PBEsol run on Li2Pd4ZnSn (R-3m), neutral Sn-on-Zn antisite, 32-atom cell, from the pure elements finished: formation energy E_f = -0.44 eV
MACE-MPA-0 (machine-learned potential) run on Y2TaNbO8 (C2, No. 5), neutral V_O defect (site 4 of 4), relative to the pure elements, supercell of 24 atoms finished: formation energy E_f = 5.84 eV
PBE run on zinc-blende aluminium nitride, neutral V_N defect, aluminum-rich, 54 atoms/cell finished: formation energy E_f = 2.87 eV
MACE-MPA-0 (machine-learned potential) run on Fe5CoPd2Ni2 (P2/m), neutral Fe-on-Ni antisite, 30-atom cell, from the pure elements finished: formation energy E_f = 0.32 eV
SevenNet-l3i5 (machine-learned potential) run on alpha-cristobalite SiO2 (P41212), neutral Si vacancy, 24-atom cell, O-rich finished: formation energy E_f = 7.44 eV
SevenNet-l3i5+D3(BJ) (machine-learned potential) run on LiMg6GaO8 (P4/mmm), neutral Ga-on-Mg antisite (site 3 of 3), 32-atom cell, from the pure elements finished: formation energy E_f = 3.79 eV
PET-MAD-S 1.6 (machine-learned potential) run on Heusler NbRu2Al, neutral Al_Ru defect, relative to the pure elements, supercell of 32 atoms finished: formation energy E_f = 1.31 eV
PBE+D3(BJ) run on ordered GaAs0.25Sb0.75 (Amm2, No. 38), neutral As_Sb defect (site 2 of 2), relative to the pure elements, supercell of 32 atoms (remark: doubtful: it includes the strain energy of another functional's geometry) finished: formation energy E_f = -0.17 eV